AlILiP (P6_3mc) (+1% equibiaxial strain in (0001)) was studied in PBEsol, where its energy relative to the unstrained cell equals 0.900 meV/atom and its mean in-plane stress, positive in tension equals 0.582 GPa.
Within PBE0@PBE, GaAlN2 (P4/mmm) (+0.8% biaxial strain in the (001) plane) is found to have a calculated band gap of 3.0 eV.
La2O4Pt (I4/mmm) was studied in PBE (remark: doubtful), where its density of states within about 0.2 eV of the Fermi level equals 0.252 states/eV per atom.
Pb2CGe (Pmn21) was studied in PBEsol, where its volume equals 24 Å³/atom.